Calculated properties

At the rSCAN level, a 2D form of VSSe (bilayer, 180° twist, Se on top of V) (remark: doubtful) shows a work function of 5.60 eV.

At the AM05 level, YAgMg (space group P63/mmc) (remark: doubtful: it includes the strain energy of another functional's geometry) shows a formation energy of -0.20 eV per atom.